Calculated properties

r2SCAN meta-GGA run on Tb2CoGa8 (P4/mmm) finished: ΔEf = -0.49 eV atom⁻¹
HSE06 hybrid DFT run on AgAl3As2Se2 (P-4m2) finished: ΔEf = -0.67 eV atom⁻¹
r2SCAN meta-GGA run on monoclinic intermetallic KBa₈Pt₄ (C2/m, #12) finished: ΔEf = -0.66 eV atom⁻¹
r2SCAN+rVV10 run on monoclinic NbTe₄Br (C2/c, #15) finished: ΔEf = -0.45 eV atom⁻¹
r2SCAN+rVV10 run on monoclinic CsTeSe₃ (P2₁/c, #14) finished: ΔEf = -0.57 eV atom⁻¹
r2SCAN+U run on tetragonal CeNiTeO₆ (P4₂nm, #102) finished: ΔEf = -2.01 eV atom⁻¹
r2SCAN+rVV10 run on ZrSeS (P21/m) finished: ΔEf = -1.68 eV atom⁻¹
r2SCAN+rVV10 run on orthorhombic Cs₂SnTe₄ (cesium tin telluride) (Pnma, #62) finished: ΔEf = -0.78 eV atom⁻¹
r2SCAN meta-GGA run on tetragonal SrCu₂S₂ (strontium copper sulfide) (I4₁/amd, #141) finished: ΔEf = -1.08 eV atom⁻¹
r2SCAN meta-GGA run on orthorhombic Sm₃AlO₆ (samarium aluminum oxide) (Cmc2₁, #36) finished: ΔEf = -3.66 eV atom⁻¹
r2SCAN meta-GGA run on orthorhombic Ba₂ReO₅ (barium rhenium oxide) (Pnma, #62) finished: ΔEf = -2.58 eV atom⁻¹
r2SCAN meta-GGA run on triclinic Ni₉O₁₀ (nickel oxide) (P1̄, #2) finished: ΔEf = -1.13 eV atom⁻¹
r2SCAN meta-GGA run on monoclinic intermetallic KAuSn (C2/m, #12) finished: ΔEf = -0.36 eV atom⁻¹
r2SCAN meta-GGA run on CaZr(AsO4)2 (I-4m2) finished: ΔEf = -2.38 eV atom⁻¹
r2SCAN meta-GGA run on orthorhombic intermetallic Ho₂Rh₃Sn₅ (Cmc2₁, #36) finished: ΔEf = -0.75 eV atom⁻¹
r2SCAN+rVV10 run on rhombohedral NaInS₂ (sodium indium sulfide) (R3̄m, #166) finished: ΔEf = -1.12 eV atom⁻¹
r2SCANh run on CaMg3SiN4 (I41/a) finished: ΔEf = -1.21 eV atom⁻¹
r2SCAN+rVV10 run on orthorhombic intermetallic LiRhAl₃ (Cmcm, #63) finished: ΔEf = -0.60 eV atom⁻¹
r2SCANh run on Hg4TeS3 (Pmn21) finished: ΔEf = -0.22 eV atom⁻¹
r2SCAN meta-GGA run on Pt3Si (C2/m) finished: ΔEf = -0.53 eV atom⁻¹ [expt.: Pt3Si (phase not stated): formation enthalpy -211 kJ/mol (298 K)]
r2SCAN+rVV10 run on 4H-ZnS (P63mc) finished: ΔEf = -0.97 eV atom⁻¹ [expt.: ZnS (phase not stated): formation enthalpy -202.9 kJ/mol (298 K)]
HSEsol run on monoclinic rubidium ozonide (RbO₃) (P2₁/c, #14) finished: ΔEf = -0.60 eV atom⁻¹
r2SCAN meta-GGA run on cubic intermetallic YGa₃ (Pm3̄m, #221) finished: ΔEf = -0.54 eV atom⁻¹
HSEsol run on tetragonal HoAgTe₂ (holmium silver telluride) (P4̄2₁m, #113) finished: ΔEf = -1.10 eV atom⁻¹